crystal, space group, system, method, remark, result
unimolecular decomposition of RuCl2Br2(g) to RuClBr2(g) and Cl(g), -, -, CCSD(T)//ωB97X-D3(BJ), not checked against measurements; some of this molecule's thresholds have a large triples correction, BDE at 0 K 2.45 eV
gaseous AlMe(NiPr2), -, name: (diisopropylamido)(methyl)aluminium, binary-encounter-Bethe (BEB) theory on Hartree-Fock orbitals with an ωB97M-V threshold, not checked against measurements, "σ_ion (total, electron impact, 8 eV) 0.348 Å²; σ_ion (total, electron impact, 10 eV) 0.947 Å²; σ_ion (total, electron impact, 12 eV) 1.68 Å²; σ_ion (total, electron impact, 15 eV) 3.67 Å²; σ_ion (total, electron impact, 20 eV) 9.05 Å²; σ_ion (total, electron impact, 30 eV) 16.8 Å²"
cubic InP, F-43m, Hf-on-In substitution, r²SCAN+rVV10, -, "shortest Hf–P separation, defect charge +1 2.52 Å; displacement of Hf from the lattice site in charge state +1 0.07 Å"
180-degree domain wall lying in the (100) plane of tetragonal PbTi0.750Zr0.250O3, -, single random configuration of 180 sites, HSE06 on r²SCAN+rVV10 geometries, not checked against measurements, domain-wall energy 179 mJ/m²